Calculated properties

## CdHfAs2O8 (I-4m2), -2.4% biaxial strain in the (001) plane
PBEsol results
average volume per atom: 11.8 Å³/atom

## trigonal CdHgSeTe (No. 156)
revPBE+D3(BJ) results
remark: doubtful
Voigt–Reuss–Hill shear modulus: 8.68 GPa
VRH-averaged elastic modulus E: 24.48 GPa
elastic stiffness constant C11: 58.19 GPa
elastic stiffness constant C12: 42.85 GPa
elastic stiffness constant C13: 33.58 GPa
elastic stiffness constant C33: 71.26 GPa

## tetragonal lithium hexafluoromanganate(IV) (No. 136)
PBE results
elastic stiffness constant C44: 26.07 GPa
maximum local spin moment: 2.387 μB
Hill-averaged Poisson ratio: 0.262
longitudinal wave speed c_L in a polycrystal: 5.210 km/s
polycrystalline transverse sound velocity: 2.958 km/s
Debye temperature from elastic constants: 443.6 K

## orthorhombic Y6Co2Ga (No. 71)
PBE results
net magnetization: 0.00 Bohr magnetons per atom

## tetragonal Hf3ZrO8 (No. 121)
PBE results
remark: doubtful
direction-averaged hole mass m_h (harmonic mean): 1.609 m₀

## hexagonal Li8GeO6 (No. 185), +1% uniaxial strain parallel to [1-100]
PBEsol results
computed bandgap energy: 3.62 eV

## tetragonal WCrO6 (No. 99)
PBE results
remark: doubtful
average volume per atom: 14.2 Å³/atom

## tetragonal Zn2Mn2AsSb (No. 99)
PET-OMat-S (machine-learned potential) results
average volume per atom: 16.7 Å³/atom